First-principles data

WC run on GaCd [P-6m2] finished: ρλ figure of merit for c-axis transport = 9.148 10⁻¹⁶ Ω m²